Calculated properties

Formula; Space group; System; measured; Method; Average vF [10⁵ m/s]; Directionally averaged bare plasma frequency [eV]; Product of resistivity and electron mean free path, averaged over directions [10⁻¹⁶ Ω m²]
B2 CuPd; Pm3̄m, cubic; -; -; PBEsol; 3.764; 6.013; 8.593
Ag; Fm-3m; at 3 GPa; Ag (Fm-3m) at ambient pressure: plasma energy 8.81 eV; PBEsol; 14.23; 9.305; 8.220